Simulation summary

With DFT (r2SCAN), we obtain for the (11-20) surface of InAlSb2 (indium aluminum antimonide) (space group No. 156) (4.5 Å thick film) a CBM depth below vacuum of 3.71 eV.
Calculations on a (11-20) film of HfSiC2 (about 10 Å thick (on the ordered crystal's own axes), with V for the outermost Hf) with DFT-PBEsol yield a CBM depth below vacuum of 4.37 eV.